Formula & Symmetry & System & Method & Remark & Result & observed \\
\hline
Np₂Rh₂In & P4/mbm & - & PET-OMat-S (machine-learned potential) & - & volume per atom 20.9 A^3/atom & - \\
AgSc₂AsSe₂ & I4̄m2 & - & r²SCAN & - & theoretical density 4.285 g cm⁻³; average nearest-neighbor distance 2.602 Å; unit-cell parameter a 4.323 Å; lattice constant c 17.86 Å; ⟨d_NN⟩ (Sc site, 4-fold coordination) 2.610 Å & - \\
Sr₂Au₂AsSb & P6̄m2 & - & HSE06 & doubtful: it includes the strain energy of another functional's geometry & heat of formation -0.98 eV per atom & - \\
BeCdHgSe₃ & Cm & - & GLLB-SC & - & electron effective mass 0.11 m₀ & - \\
RuCu₄Ni₄ & I4/mmm & - & PBEsol & - & magnetic moment 0.37 μ_B/atom & - \\
Ti₂Cr₂AlC₃ MAX phase & - & - & EV93 & - & magnetic moment 0.29 μ_B/atom & - \\
TaRuCu₃Pt & Cm & Cm ordering, 42% unlike pairs & r2SCAN+SOC & - & N(E) within ~0.4 eV of E_F 0.670 states/eV per atom & - \\
CuAuLi8 & I41/a & -1% biaxial strain in the (001) plane & PBEsol & - & calculated E_gap 0.00 eV & - \\
rhombohedral S & R-3 & -2.25% biaxial strain in the (11-20) plane & r2SCAN+D3(BJ) & - & threshold energy for strong absorption (10 per micrometer) 3.114 eV; R(589 nm) 22.34 %; index of refraction at 589 nm 2.792; extinction coefficient κ (λ = 589 nm) 0.003; index of refraction at 193 nm 1.494; extinction coefficient κ (λ = 193 nm) 1.346 & unstrained S (α, orthorhombic, Fddd): refractive index = 2.0377 (at 589 nm, orthorhombic) \\
CrGaF₆ & P3̄ & - & vdW-DF2 & - & max. atomic spin moment m_s 2.775 μ_B & - \\
CrAu₅As & P4/mmm & - & PBEsol+DMFT & not the ground state & calculated E_gap 0.00 eV & - \\
MgMoN₂ & P3m1 & P3m1 ordering, 25% unlike pairs & rSCAN & - & calculated E_gap 0.00 eV & - \\